Calculated properties

Calculations on Al3Ga3AsP5 (Cm, no. 8) with DFT (PBEsol) (remark: doubtful) yield an effective mass of electrons of 0.35 m_0. With DFT (PBEsol), we obtain for CsAg3Cl4 (Pm-3m, no. 221) an effective mass of electrons of 0.28 m_0. Calculations on defect chalcopyrite zinc gallium telluride with rSCAN (remark: doubtful) yield an effective mass of electrons of 0.36 m_0. With DFT (PBE), we obtain for Ba3SrO4 (Pm-3m, no. 221) an effective mass of electrons of 0.51 m_0. With DFT (PBEsol), we obtain for Li4Cl3Br (C2/m) an effective mass of electrons of 0.44 m_0. With DFT-LDA, we obtain for FeOCl-type zirconium nitride iodide an effective mass of electrons of 0.36 m_0. With rev-vdW-DF2, we obtain for a freestanding sheet of GeSb2SeTe3 (R3m, no. 160) (1 layer) (remark: doubtful: the gap is so narrow that the bands may be inverted) an effective mass of electrons of 0.10 m_0. Calculations on InAl3As2Sb2 (Pm, no. 6) with RPBE yield an effective mass of electrons of 0.14 m_0. Calculations on LuTaO4 (C2/m) with rSCAN yield an effective mass of electrons of 1.06 m_0. Calculations on Hf3Zr2S9Se (Cm, no. 8) with DFT-LDA (remark: doubtful) yield an effective mass of electrons of 0.62 m_0. Calculations on a freestanding sheet of β-zirconium chloronitride (2 layers) with r2SCAN+rVV10 yield an effective mass of electrons of 0.54 m_0. With DFT (PBEsol), we obtain for Cs2NaLiSiO4 (P1) an effective mass of electrons of 0.42 m_0. Calculations on a freestanding sheet of PbHgTe2 (R3m, no. 160) (2 layers) with optB86b-vdW yield an effective mass of electrons of 0.05 m_0. With vdW-DF2, we obtain for a freestanding sheet of r-boron nitride (R3m, no. 160) (2 layers) an effective mass of electrons of 0.53 m_0. With DFT-LDA, we obtain for a freestanding sheet of rhombohedral tungsten(IV) sulfide (3 layers) an effective mass of electrons of 0.62 m_0. Calculations on SnSiGe2O8 (P-1, no. 2) with DFT-LDA yield an effective mass of electrons of 0.25 m_0. With PBE+D4, we obtain for InAl2PAs2 (Cm, no. 8) (remark: doubtful) an effective mass of electrons of 0.35 m_0. Calculations on La2CdSnO6 (P21/c) with DFT (PBE) yield an effective mass of electrons of 0.62 m_0. With SCAN, we obtain for BiSbSe2Te (R3m, no. 160) an effective mass of electrons of 0.13 m_0. Calculations on Al5P3As2 (R3m, no. 160) with DFT (PBEsol) yield an effective mass of electrons of 0.31 m_0. Calculations on CdZnGe2O6 (R3, no. 146) with DFT (r2SCAN) yield an effective mass of electrons of 0.24 m_0. With DFT (PBEsol), we obtain for Cu4Bi3SbS8 (Pm) an effective mass of electrons of 0.47 m_0. With DFT (PBE), we obtain for Mg2CdZnO4 (R-3m, no. 166) an effective mass of electrons of 0.26 m_0. With DFT (PBEsol), we obtain for Li2PtH4 (I4/mmm) an effective mass of electrons of 0.36 m_0. With PBE+D3(BJ), we obtain for a freestanding sheet of BiSbTe3 (R3m, no. 160) (1 layer) an effective mass of electrons of 0.10 m_0. With r2SCAN+D4, we obtain for a freestanding sheet of InS (indium(II) sulfide) (C2/m, no. 12) (5 layers) an effective mass of electrons of 0.31 m_0. Calculations on Sc2AlIn3N6 (C2/m, no. 12) with DFT-LDA (remark: doubtful) yield an effective mass of electrons of 0.57 m_0. With DFT (PBE), we obtain for Mg4ZnCd2O7 (Cm, no. 8) an effective mass of electrons of 0.24 m_0. With DFT (PBEsol), we obtain for AlGa3N4 (Cm, no. 8) an effective mass of electrons of 0.21 m_0. Calculations on Sc2TaNbO8 (P1) with DFT (PBEsol) yield an effective mass of electrons of 1.39 m_0. With DFT-LDA, we obtain for Sc2AlGa3N6 (C2/m) (remark: doubtful) an effective mass of electrons of 0.62 m_0. With DFT (PBEsol), we obtain for Sn2GeSiO8 (C2/m, no. 12) an effective mass of electrons of 0.21 m_0.